Simulation summary

Crystal, Method, Remark, Effective work function [eV]
"largely disordered HfLa in contact with amorphous ZrO2, interfacial oxygen 7 nm⁻²", r2SCAN, a learned potential made the glass; this method failed its lab check, 3.385
crystalline WC on amorphous HfO2 with 4.5 O/nm² between them, r2SCAN, a learned potential made the glass; this method failed its lab check, 5.303
crystalline Ru3Tl in contact with amorphous HfO2, r2SCAN, a learned potential made the glass; this method failed its lab check, 4.505
"crystalline Mo3TiC4 in contact with amorphous Al2O3, interfacial oxygen 4.5 nm⁻²", r2SCAN, a learned potential made the glass; this method failed its lab check, 4.255